DFT results

Cu3Ni3Se8 (#166) / DFT (r2SCAN) / Curie temp.: 179 K / mean-field critical temperature: 207 K / Weiss constant θ: 207 K / magnon bandwidth: 267 meV
Ba4AsP2 (#122) / r²SCAN+rVV10 / stiffness coefficient c11: 65.4 GPa / stiffness coefficient c12: 20.5 GPa / stiffness coefficient c13: 22.2 GPa / stiffness coefficient c33: 67.9 GPa / stiffness coefficient c44: 12.1 GPa / stiffness coefficient c66: 9.0 GPa